At the r²SCAN level, hexagonal LiPb3SiSe4Br3 (21-31) (P63) shows a surface energy of 0.26 J/m².
At the r²SCAN level, tetragonal Ra2InSb2F (211) (P42/mcm) shows a surface energy of 0.44 J/m².